DFT results

the aqueous cleavage of the Si-O bond of SiF3-OAl(OH)2(H2O) (a cluster model of a silicate of Al) by OH⁻ (3 further explicit waters, etchant at 1 mol/L, associative path) was studied in ωB97M-V/SMD//B3LYP-D4 (remark: this method missed its lab check; no saddle was found, so a constrained structure stands in for it; includes the metal's uptake of water; the metal may hold too few waters; forms with a further bridge, which can be much lower, were left out), where its electronic energy of the fourth transition state relative to the separated reactants (Si-O breaks) equals -111.3 kJ/mol.
Within ωB97M-V/SMD//B3LYP-D4, the aqueous etching reaction in which HF acts with H3PO4 to split the Si–N bond of Si(NH2)3-NHSiH3 (a model cluster for Si3N4) (associative route in 1 M pre-associated etchant with 3 extra explicit solvent waters) (remark: this method missed its lab check) is found to have an electronic energy of the fourth transition state relative to the separated reactants (H transfer) of -202.9 kJ/mol and an electronic energy of the fifth transition state relative to the separated reactants (Si-N breaks) of -170.0 kJ/mol.